Computed values

BaH₂O₇Br₂ in C2/c, neutral Br vacancy defect, calculated in a cell of 24 atoms; r2SCAN+D3(BJ); total magnetization of the cell 1 μB; max. atomic spin moment ms 0.332 μB
ordered In₀.₂₅Ga₀.₇₅Se, neutral Ga vacancy defect (site 1 of 3) in a sheet, calculated in a cell of 32 atoms; HISS (remark: doubtful); total magnetization of the cell 1 μB
silver vanadium trioxide (AgVO₃) in P1, Zn on the Ag site (site 2 of 4), 1 in every 8 substituted; PBEsol (remark: doubtful: it relaxed to a cell whose proportions differ from the given one's by over 8%); total magnetization of the cell 1 μB; max. atomic spin moment ms 0.216 μB
tetragonal silver gallium disulfide, Zr on the Ga site, with 25% zirconium; v2-sregTM; total magnetization of the cell 0.967 μB; max. atomic spin moment ms 0.503 μB
B1 yttrium(III) nitride, Ru on the Y site, 1 in every 16 substituted; r²SCAN; total magnetization of the cell 1 μB; max. atomic spin moment ms 0.620 μB
In4NP2As in P1, Pb substituting for In (site 3 of 4), 1 in 16; r2SCAN+rVV10 (remark: doubtful: the moment doesn't fit the electron count, so bands are partly filled on this k-mesh); total magnetization of the cell 0.778 μB; max. atomic spin moment ms 0.168 μB
RhSbSe₄, As on the Se site (next to 1 Rh and 2 Sb) in a sheet, 1 in every 24 substituted; WC (remark: doubtful); total magnetization of the cell 0.484 μB; max. atomic spin moment ms 0.035 μB
Hf₂SnS₄Se₂ in P3m1, P on the S site (site 4 of 4), 1 in every 16 substituted; PBEsol (remark: doubtful: the moment doesn't fit the electron count, so bands are partly filled on this k-mesh); total magnetization of the cell 0.749 μB; max. atomic spin moment ms 0.276 μB
Sc2S3 in Fddd, Sb substituting for S (site 2 of 2), 1 in 24; TM; total magnetization of the cell 1 μB; max. atomic spin moment ms 0.255 μB
gamma-dinickel orthosilicate, Pt on the Ni site, 1 in every 8 substituted; PBEsol; total magnetization of the cell 13.98 μB; max. atomic spin moment ms 1.581 μB
Sc3InS6 in R3, As substituting for S (site 2 of 2), 4.17% As; TASK; total magnetization of the cell 1 μB; max. atomic spin moment ms 0.391 μB
Al₃NP₂ in Imm2, Ge on the N site, 1 in every 9 substituted; LDA (remark: doubtful); total magnetization of the cell 0.000 μB; max. atomic spin moment ms 0.000 μB
BaLaF₅ in C2/c, K on the Ba site, 1 in every 6 substituted; r2SCAN+D3(BJ); total magnetization of the cell 1 μB; max. atomic spin moment ms 0.063 μB
NaLa₂TlTe₄ in P2/m, Co on the Tl site, 1 in every 4 substituted; r2SCAN+rVV10; total magnetization of the cell 2 μB; max. atomic spin moment ms 1.896 μB
rutile germanium(IV) oxide in P4₂/mnm, B on the Ge site, with 25% boron; PBEsol (remark: doubtful: the moment doesn't fit the electron count, so bands are partly filled on this k-mesh); total magnetization of the cell 0.879 μB; max. atomic spin moment ms 0.255 μB
Y4S3O4 in Amm2, neutral Y vacancy (site 3 of 3), 33-atom cell; PBEsol (remark: doubtful: the moment doesn't fit the electron count, so bands are partly filled on this k-mesh); total magnetization of the cell 0.837 μB; max. atomic spin moment ms 0.123 μB